Calculated properties

## AlSbO3 (space group R-3)
r2SCAN and r2SCAN+rVV10 results
highest polar longitudinal optical phonon frequency: 823 cm^-1

## orthorhombic NbVP (space group #62)
DFT-r2SCAN results
plasma energy ħω_p: 4.2 eV
root mean square electron velocity on the Fermi surface: 0.40 ×10⁶ m/s
Allen–Dynes logarithmically averaged phonon energy: 23 meV
ħω̄_2: 27 meV
Eliashberg function moment 2∫ω α²F(ω) dω: 420 meV²
phonon energy at 50% of the integrated e-ph coupling strength λ: 21 meV

## cubic ordered ZnSe<sub>0.875</sub>S<sub>0.125</sub> (space group #216)
DFT-r2SCAN results
average LO phonon energy: 32 meV

## tetragonal ordered Sr<sub>0.5</sub>Ca<sub>0.5</sub>S (space group #129)
r2SCAN+rVV10 and r2SCAN results
α<sub>h</sub>: 2.27
hole-polaron binding energy E<sub>b</sub>: 91 meV
h⁺ polaron eff. mass: 1.3 m_e
average LO phonon energy: 39 meV

## SnP2Se3S3 (space group R3), electrons
HSE06 + spin-orbit coupling results
max. power factor/τ (T = 300 K): 11 ×10¹⁰ W/(m K² s)
max. power factor/τ (T = 600 K): 22 ×10¹⁰ W/(m K² s)
max. power factor/τ (T = 900 K): 27 ×10¹⁰ W/(m K² s)

## 1T-platinum(IV) selenide (space group #164)
r2SCAN+rVV10 results
closest Pt–Se contact distance: 2.51 angstrom

## trigonal Sr<sub>3</sub>Ga<sub>3</sub>Ge<sub>2</sub>SbO<sub>14</sub> (space group #150), 600 K
DFT-r2SCAN results
κ<sub>lat</sub>: 1.2 W/(m K)
monoisotopic lattice thermal conductivity: 1.2 W/(m K)
lattice thermal conductivity at a crystallite size of 100 nm: 1.2 W/(m K)
lattice thermal diffusivity α<sub>L</sub>: 0.43 mm²/s
volumetric heat capacity at constant volume: 2.80 MJ/(m³ K)
heat-capacity-weighted relative anharmonic linewidth (% of phonon frequency): 6.6

## trigonal Zn<sub>2</sub>GeF<sub>6</sub> (space group #162), CB electrons
r2SCAN + spin-orbit coupling results
max. power factor/τ (T = 300 K): 3.3 ×10¹⁰ W/(m K² s)
max. power factor/τ (T = 600 K): 9.1 ×10¹⁰ W/(m K² s)
max. power factor/τ (T = 900 K): 18 ×10¹⁰ W/(m K² s)